According to r²SCAN+rVV10, the reaction Si-Si + NH3 → Si-NH2 + H-Si of one molecule with one Si-Si bond in a-SiO_x with x = 1.75 (simulation cell: Si40O70) (at one 2.37 Å bond picked for a low transition state, with the attacked Si bonded to 2 O and 2 Si, and the leaving Si to 3 O and 1 Si at angles of 103°, 112° and 117° to the bond, in the product) (remark: the glass is a bond-switching model; other bonds change too) has a Si–Si distance between the attacked center and the leaving atom of 2.98 angstrom, a distance between the attacked Si and the N of the molecule of 1.78 angstrom, a d(N_molecule–H_transferred) of 2.35 angstrom and a distance between the leaving Si and the transferred H of 1.49 angstrom.